Computed values

| formula | case | theory | remark | C_Q(¹⁷O) [MHz] | η (EFG) |
|---|---|---|---|---|---|
| InGaZnO4 (amorphous) | O atom (bonded to 1 In, 1 Ga and 2 Zn; 3.85 Å from the defect) at interstitial H (charge -1; as a hydroxyl; nearest metals Zn at 2.4 Å, Zn at 2.5 Å, Ga at 2.5 Å, Ga at 2.5 Å and In at 2.8 Å) | DFT-r2SCAN | such values missed their lab check; a learned potential made the glass; metals trap two of the electrons, and in HSE06 such forms are almost never as stable as charge +1 | -2.89 | 0.23 |